Relaxed structures from a DFT study of the gas-phase addition CrO2Cl2 + HI → CrO(OH)Cl2I

They can include metastable forms and fragments. Learned potentials proposed many of the starting structures.

A free molecule (2 Cl, 1 Cr, 1 H, 1 I and 2 O atoms, singlet), relaxed in ωB97X-D3(BJ):
7
pbc="F F F"
Cr 0.002 0.184 -0.31
Cl -1.042 -1.307 1.039
Cl 1.021 2.034 -0.101
I -2.143 1.475 0.409
O 1.293 -0.929 -0.06
H 1.318 -1.459 0.756
O -0.449 0.002 -1.733

A free molecule (2 Cl, 1 Cr, 1 H, 1 I and 2 O atoms, triplet), relaxed in ωB97X-D3(BJ):
7
pbc="F F F"
Cr -0.142 -0.007 -0.254
Cl -1.15 -1.461 1.044
Cl 0.724 2.101 -0.541
I -1.82 1.826 0.53
O 1.452 -0.57 0.228
H 1.427 -1.442 0.649
O -0.491 -0.446 -1.657

A free molecule (2 Cl, 1 Cr, 1 H, 1 I and 2 O atoms, singlet), relaxed in ωB97X-D3(BJ):
7
pbc="F F F"
Cr -0.135 -0.008 -0.26
Cl -1.164 -1.448 1.037
Cl 0.714 2.104 -0.549
I -1.818 1.821 0.551
O 1.454 -0.573 0.23
H 1.43 -1.444 0.653
O -0.481 -0.452 -1.662
